DFT results

| crystal | symmetry | functional | remark | magnetic moment per atom [Bohr magnetons per atom] |
|---|---|---|---|---|
| Na2UO2(BO3) | Cmcm | HSE06 | - | 0.00 |
| monoclinic RhSnS | P2$_1$/c, #14 | r²SCAN+rVV10 | - | 0.00 |
| PbZn15Ti16O48 | R3 | r²SCANh | - | 0.00 |
| monoclinic Ni$_{15}$O$_{16}$ | C2/m, #12 | r2SCAN | the magnetic order is undecided | 0.00 |
| tetragonal Cu$_3$AsSe$_4$ | I$\bar{4}$2m, #121 | r2SCAN | - | 0.00 |
| Mg2CdSe3 | Cc | r2SCAN | - | 0.00 |
| monoclinic Ba$_6$Sn$_2$O | P2$_1$/c, #14 | r²SCAN+rVV10 | - | 0.00 |
| rhombohedral Ba$_{24}$Sr$_7$PrO$_{32}$ | R3m, #160 | r²SCAN0 | 4f moments left out | 0.00 |